First-principles data

[rev-vdW-DF2//r²SCAN+rVV10] Si(110) surface covered with adsorbed hydrogen, reaction GeH2(g) + H* → GeH3* (insertion in a surface bond) at a surface Si atom, A = 1.25 nm² per surface cell (remark: not checked against measurements): Ea (relative to the adsorbed state) = 0.25 eV, energy of the transition state above the separated reactants = -0.57 eV, activation energy for the back reaction = 1.33 eV
[RPBE//r²SCAN+rVV10] amorphous SiO2 with 4.1 OH per nm², reaction O-SiMe(OMe)2* + H2O → O-SiMe(OH)(OMe)* + MeOH (co-reactant's ligand exchange; following O-H* + SiMe(OMe)3 → O-SiMe(OMe)2* + MeOH; the grafted Si is bonded to one O of the surface), 1.45 nm² cell (remark: r2SCAN+rVV10 missed its lab check on barriers; one patch of a glass that a learned potential made): Ea (relative to the adsorbed state) = 1.33 eV, energy of the transition state above the separated reactants = 1.25 eV, reverse activation barrier measured from the adsorbed final state = 1.10 eV
[r²SCAN on r²SCAN+rVV10 geometries] amorphous Al2SiO5 network, reaction Si-O + H2O → Si-OH + H-O of one molecule with one Si-O bond, attack on Si bonded to 4 O, cleaving one typical 1.6 Å bond to O that bridges 2 Si at 137° (remark: barely checked against measurements; a learned potential made the glass; other bonds change too; probably about 0.2 eV too low, to judge by coupled cluster on molecules; the search is unsure in glasses with a metal; includes the molecule's move from another atom, where it may react more easily; the attacked bond doesn't fully break; a higher saddle may lie on the way): barrier height from the molecule's lowest-energy configuration adjacent to the bond = 2.24 eV
[r²SCAN+rVV10] TiN(111) capped by 1 ML O in the next-layer N positions, with one in three O bearing H, reaction O-H* + HfCp2Me2 → O-Hf(C5H5)Me2* + CpH (HfCp2Me2 = bis(cyclopentadienyl)dimethylhafnium), A = 0.93 nm² per cell (remark: this method missed its lab check on barriers; a lower path may exist; a structure isn't fully relaxed; crowded by its periodic images; the path was followed in a higher electronic state; the saddle may be that of another motion): activation energy Ea referenced to the adsorbed state = 1.80 eV, saddle-point energy relative to the isolated reactants = 0.78 eV
[RPBE//r²SCAN+rVV10] hydroxylated monoclinic HfO2(-111), with 2.3 terminal OH and 2.3 bridging OH per nm², reaction O-H* + SiPh(OMe)3 → O-SiPh(OMe)2* + MeOH (first ligand exchange), 1.31 nm² cell (remark: r2SCAN+rVV10 missed its lab check on barriers; a higher saddle may lie on the way; the saddle covers only a later part of the step): barrier height with respect to the start of the path = 0.77 eV, energy of the transition state above the separated reactants = 1.25 eV, reverse activation barrier measured from the adsorbed final state = 1.89 eV, overall activation energy, largest rise from any state to a later one, with desorption included = 1.25 eV
[HSE06-D3(BJ)//r²SCAN+rVV10] H-covered Si(001)-2×1, with one C atom just under the site, reaction SiCl2(g) + H* → SiHCl2* (insertion in a surface bond) at a surface Si atom, 2.36 nm² cell (remark: not checked against measurements): Ea (relative to the adsorbed state) = 0.56 eV, energy of the transition state above the separated reactants = -0.31 eV, activation energy for the back reaction = 1.77 eV, maximum uphill energy along the reaction pathway, from any state to any later one = 0.56 eV
[HSE06-D3(BJ)//r²SCAN+rVV10] amorphous Al2O3 with 7.2 OH per nm², reaction O-H* + SiMe3(NEt2) → O-SiMe3* + HNEt2 (SiMe3(NEt2) = (diethylamino)trimethylsilane), 1.11 nm² cell (remark: r2SCAN+rVV10 missed its lab check on barriers; one patch of a glass that a learned potential made; the slab has a lower form): activation energy Ea referenced to the adsorbed state = 0.98 eV, saddle-point energy relative to the isolated reactants = -0.21 eV
[r²SCAN+rVV10] clean Mo(110), reaction [C5H7O2]* + Mo(C6H6)2 → [C5H7O2]Mo(C6H6)* + C6H6 at a full inhibitor layer of acetylacetone (enol) (bound by Hacac → C5H7O2* + ½ H2; 3.3 per nm²), A = 1.54 nm² per cell (remark: not checked against measurements; from a constrained structure, not a true saddle; the true top may be higher): activation energy Ea referenced to the adsorbed state = 1.64 eV
[PBE0-D3(BJ) on r²SCAN+rVV10 geometries] amorphous La2Si2O7, reaction Si-O + H2O → Si-OH + H-O of one molecule with one Si-O bond, at one 1.6 Å bond picked as typical, with the attacked Si bonded to 4 O, and the leaving O to 1 Si and 2 La at angles of 124° and 134° to the bond (remark: barely checked against measurements; a learned potential made the glass; other bonds change too; probably about 0.2 eV too low, to judge by coupled cluster on molecules; the search is unsure in glasses with a metal; the highest of 3 saddles; includes the molecule's move from another atom, where it may react more easily; a higher saddle may lie on the way): barrier height from the molecule's lowest-energy configuration adjacent to the bond = 1.70 eV
[RPBE//r²SCAN+rVV10] otherwise clean Si(001)-2×1, with its top layer of Ge, reaction BH* → B* + H* (decomposition of an adsorbed fragment; the group's H moves to a surface Ge atom that is three or more bonds from its site) bridging neighbouring atoms of two dimers in one row (Ge and Ge), 2.36 nm² cell (remark: r2SCAN+rVV10 missed its lab check on barriers; a lower path may exist; a spin crossing wasn't calculated; a state with two lone dangling bonds may have a lower, spin-polarized form; the reference surface relaxed to a lower form; the surface rearranged as it relaxed): barrier height = 2.44 eV
[HSE06-D3(BJ)//r²SCAN+rVV10 with a CCSD(T) cluster correction] NH2/NH-terminated β-Si3N4(0001) (6.0 NH2/nm², 6.0 NH/nm²), etch step (*N)2(*NH)Si(OCH3) + HF(g) + H2O(g) → (*N)2(*NH)SiF + CH3OH(g) + H2O(g) (HF replacing OCH3, with H2O as the proton's relay), simulation cell of 1.50 nm² (remark: r2SCAN+rVV10 missed its lab check on barriers; a lower path may exist): forward barrier from the adsorbed state = 1.79 eV, ΔETS vs. isolated reactants = 0.65 eV, E(TS) − E(adsorbed products) = 1.91 eV
[r²SCAN+rVV10] Nb(110) with 3.3 F per nm² on its terrace, etch step *NbF4 + *F → NbF5(g) (the Nb is an adatom, and takes F from the terrace), 1.23 nm² cell (remark: not checked against measurements; no saddle was found): activation energy barrier = 4.10 eV
[r²SCAN+rVV10] P2O5-SiO2 glass with an atomic ratio Si:P of 8:1 (model composition Si32P4O74), reaction P-O + HCl → P-Cl + H-O of one molecule with one P-O bond, for the bond with the lowest-lying transition state identified (remark: barely checked against measurements; the glass is a bond-switching model; probably about 0.2 eV too low, to judge by coupled cluster on molecules; a higher saddle may lie on the way): barrier height from the molecule's lowest-energy configuration adjacent to the bond = 1.52 eV
[HSE06-D3(BJ)//r²SCAN+rVV10] m-ZrO2(-111) surface hydroxylated with 4.5 bridge-bonded OH per nm², reaction O-H* + O-HfCl3* → (O)2HfCl2* + HCl (later ligand exchange; following O-H* + HfCl4 → O-HfCl3* + HCl; the grafted Hf is bonded to two O and one OH of the surface), A = 1.33 nm² per surface cell (remark: r2SCAN+rVV10 missed its lab check on barriers; the saddle may be that of another motion): barrier height = 1.68 eV, reverse activation barrier measured from the adsorbed final state = 0.05 eV, overall activation energy, largest rise from any state to a later one, with desorption included = 2.24 eV
[r²SCAN+rVV10] clean Ru(0001), reaction AcOH → OAc* + H* (by O-H scission; AcOH = acetic acid), A = 1.01 nm² per cell (remark: this method missed its lab check on barriers): activation energy Ea referenced to the adsorbed state = 0.39 eV, saddle-point energy relative to the isolated reactants = -0.72 eV